formula & case & theory & remark & result \\
\hline
a-TiO2 with an OH site density of 4.1 sites/nm² & reaction O-H* + Hf(NMe2)4 → O-Hf(NMe2)3* + HNMe2 (Hf(NMe2)4 = tetrakis(dimethylamido)hafnium) at a full inhibitor layer of aniline (bound by aniline + OH* → C6H6N* + H2O; 2.7 per nm²), less one molecule per cell,, cell footprint 1.46 nm² & r²SCAN+rVV10 & not checked against measurements; from a constrained structure, not a true saddle; one patch of a glass that a learned potential made & apparent activation energy relative to the separated reactants -1.48 eV; activation energy from the adsorbed state 0.80 eV; inhibitor-induced shift in transition-state energy (inhibited minus uninhibited surface, each at its best site) 0.71 eV \\
a-SiO2 with an OH site density of 4.1 sites/nm² & reaction [CHO2]* + HfCp(NMe2)3 → NMe2* + [CHO2]Hf(C5H5)(NMe2)2 (HfCp(NMe2)3 = (cyclopentadienyl)tris(dimethylamido)hafnium) at a full inhibitor layer of HCOOH (bound by HCOOH + OH* → CHO2* + H2O; 4.1 per nm²), cell footprint 1.45 nm² & r²SCAN+rVV10 & not checked against measurements; one patch of a glass that a learned potential made; the slab has a lower form & apparent activation energy relative to the separated reactants 0.71 eV; activation energy from the adsorbed state 1.38 eV; energy change of reaction from isolated reactants to adsorbed products -0.29 eV; energy of the separated products relative to the separated reactants -0.69 eV \\
Ru (0001), bare & reaction [C6H5N]H* + Ru(EtCp)(NC4H4) → [C6H5N]Ru(NC4H4)* + EtCpH (Ru(EtCp)(NC4H4) = (ethylcyclopentadienyl)(pyrrolyl)ruthenium) at a full inhibitor layer of aniline (bound by aniline → C6H6N* + ½ H2; 1.9 per nm²), cell footprint 1.57 nm² & rev-vdW-DF2//r²SCAN+rVV10 & not checked against measurements; a higher saddle may lie on the way; other bonds change too & apparent activation energy relative to the separated reactants 0.28 eV; activation energy from the adsorbed state 1.82 eV \\
clean TiN(100) surface & reaction [C2H3O2]* + MoOF4 → F* + [C2H3O2]MoOF3* at a full inhibitor layer of acetic acid (bound by AcOH → C2H3O2* + ½ H2; 5.6 per nm²), cell footprint 1.78 nm² & rev-vdW-DF2//r²SCAN+rVV10 & not checked against measurements & apparent activation energy relative to the separated reactants -0.32 eV; energy change of reaction from isolated reactants to adsorbed products -0.86 eV \\
W (110), bare & reaction [C2H3O2]* + Mo(CO)6 → [C2H3O2]Mo(CO)5* + CO at a full inhibitor layer of acetic acid (bound by AcOH → C2H3O2* + ½ H2; 7.4 per nm²), cell footprint 1.48 nm² & r²SCAN+rVV10 & not checked against measurements & apparent activation energy relative to the separated reactants 0.96 eV; activation energy from the adsorbed state 1.35 eV; energy change of reaction from isolated reactants to adsorbed products 0.18 eV; energy of the separated products relative to the separated reactants 0.32 eV \\
a-HfO2 with an OH site density of 6.7 sites/nm² & reaction O-H* + Hf(NEtMe)4 → O-Hf(NEtMe)3* + HNEtMe (Hf(NEtMe)4 = tetrakis(ethylmethylamido)hafnium) at a full inhibitor layer of aniline (bound by aniline + OH* → C6H6N* + H2O; 4.2 per nm²), less one molecule per cell,, cell footprint 1.19 nm² & rev-vdW-DF2//r²SCAN+rVV10 & not checked against measurements; a surface atom is drawn up, over an unknown barrier; an unconfirmed saddle; one patch of a glass that a learned potential made & apparent activation energy relative to the separated reactants 0.25 eV; inhibitor-induced shift in transition-state energy (inhibited minus uninhibited surface, each at its best site) 2.00 eV \\
a-Al2O3 with an OH site density of 7.2 sites/nm² & reaction Mo(CO)6 → Mo(CO)5* + CO at a full inhibitor layer of (dimethylamino)trimethylsilane (bound by SiMe3(NMe2) + H* → SiC3H9* + C2H7N; 2.7 per nm²), cell footprint 1.11 nm² & optB88-vdW//r²SCAN+rVV10 & not checked against measurements; from a constrained structure, not a true saddle; one patch of a glass that a learned potential made; the slab has a lower form & apparent activation energy relative to the separated reactants 1.31 eV; activation energy from the adsorbed state 2.14 eV \\
amorphous Si3N4 with 4.3 NH2 and 4.3 NH per nm² & reaction N-H* + Hf(NMe2)4 → N-Hf(NMe2)3* + HNMe2 (Hf(NMe2)4 = tetrakis(dimethylamido)hafnium), 1.16 nm² cell & r²SCAN+rVV10 & this method missed its lab check on barriers; crowded by its periodic images; its edge-sharing tetrahedra may be unusually reactive; one patch of a glass that a learned potential made; the slab has a lower form & apparent activation energy relative to the separated reactants -0.91 eV \\
bare Cu(111) & reaction Ru(EtCp)2 → Ru(EtCp)* + EtCp* (Ru(EtCp)2 = bis(ethylcyclopentadienyl)ruthenium) at a full inhibitor layer of aniline (bound by aniline → C6H6N* + ½ H2; 5.4 per nm²), 1.48 nm² cell & optB88-vdW//r²SCAN+rVV10 & not checked against measurements; a surface atom is drawn up, over an unknown barrier; from a constrained structure, not a true saddle & apparent activation energy relative to the separated reactants 2.79 eV; activation energy from the adsorbed state 3.42 eV; inhibitor-induced shift in transition-state energy (inhibited minus uninhibited surface, each at its best site) 3.02 eV \\